First-principles data

MS-PBEl run on Nb₆WZn (I4/mmm) finished: density of states N(E) averaged over approximately E_F ± 0.4 eV = 0.984 states/eV per atom
BEEF-vdW run on KCuFCl₂ (I4/mcm), substitutional Br impurity at the Cl site, 1 in 12 finished: density of states N(E) averaged over approximately E_F ± 0.4 eV = 0.248 states/eV per atom
r2SCAN+SOC run on SrPdCuGe2 (I-4m2), In substituting for Ge, 1 in 10 finished: density of states N(E) averaged over approximately E_F ± 0.4 eV = 0.418 states/eV per atom
DFT-PBEsol run on V₂HfTa₂C₅ (R3m), substitutional Si impurity at the C site (next to 3 Hf and 3 Ta), 1 in 20 finished: density of states N(E) averaged over approximately E_F ± 0.4 eV = 0.366 states/eV per atom
r2SCAN+SOC run on SrPdIn₄ (P2₁/m), substitutional La impurity at the Sr site, 1 in 4 finished: density of states N(E) averaged over approximately E_F ± 0.4 eV = 0.358 states/eV per atom
DFT (LDA) run on Ca₄Co₄BC₃ (I4mm) finished: density of states N(E) averaged over approximately E_F ± 0.4 eV = 0.492 states/eV per atom
DFT-PBEsol run on V₂CoNi₅ (I4/mmm) finished: density of states N(E) averaged over approximately E_F ± 0.4 eV = 1.161 states/eV per atom, spin polarization near the Fermi level = 26.55 %, G_H = 114.8 GPa, E_Hill = 297.7 GPa, maximum atom-resolved spin moment = 0.460 μ_B, mixing enthalpy with respect to Pm3̄m VCo₃ and Pm3̄m VNi₃ = -18.02 meV atom⁻¹
r2SCAN+SOC run on Mg₃Y₄Ir (P4/mmm), substitutional Lu impurity at the Y site (14-fold site), 1 in 16 finished: density of states N(E) averaged over approximately E_F ± 0.4 eV = 0.751 states/eV per atom
DFT-PBEsol run on ScHf3N2 (P-3m1) finished: density of states N(E) averaged over approximately E_F ± 0.4 eV = 0.715 states/eV per atom
TM run on CrSb3S8 (R-3m) finished: density of states N(E) averaged over approximately E_F ± 0.4 eV = 0.312 states/eV per atom, spin polarization near the Fermi level = -8.34 %, maximum atom-resolved spin moment = 2.433 μ_B
SOGGA11 run on Sc₃Co₂RhPt₆ (C2/m) finished: density of states N(E) averaged over approximately E_F ± 0.4 eV = 0.958 states/eV per atom, spin polarization near the Fermi level = -40.93 %, maximum atom-resolved spin moment = 1.616 μ_B, mixing enthalpy with respect to P4/mmm ScRhPt₂ and P4/mmm ScCoPt₂ = 1.986 meV atom⁻¹
N12 run on Ca₃Ga₅ (P2₁/m), substitutional Zn impurity at the Ga site (site 1 of 3), 1 in 20 finished: density of states N(E) averaged over approximately E_F ± 0.4 eV = 0.384 states/eV per atom
DFT-r2SCAN run on Y₂NiN₂ (I4/mmm), substitutional Mn impurity at the Ni site, 1 in 5 finished: density of states N(E) averaged over approximately E_F ± 0.4 eV = 0.235 states/eV per atom, spin polarization near the Fermi level = -36.76 %, net μ_spin per cell = 3.226 μ_B, maximum atom-resolved spin moment = 3.289 μ_B
DFT-PBEsol run on CoCuIn₂ (P4/mmm), neutral antisite In on the Co sublattice, 32-atom cell finished: density of states N(E) averaged over approximately E_F ± 0.4 eV = 0.435 states/eV per atom, spin polarization near the Fermi level = -1.29 %, net μ_spin per cell = 1.164 μ_B, maximum atom-resolved spin moment = 0.715 μ_B
DFT-r2SCAN run on Sc4SnBiN2 (P-6m2), neutral Sc-on-Bi antisite, 32-atom cell finished: density of states N(E) averaged over approximately E_F ± 0.4 eV = 0.502 states/eV per atom
DFT-r2SCAN run on Ca2Pt7CuP3 (I-4m2), neutral Pt vacancy (site 3 of 4), 26-atom cell finished: density of states N(E) averaged over approximately E_F ± 0.4 eV = 0.398 states/eV per atom